Computed values

When B3SbSe6 [P-1] is calculated with DFT-HSE06, the calculated band gap is 2.62 eV.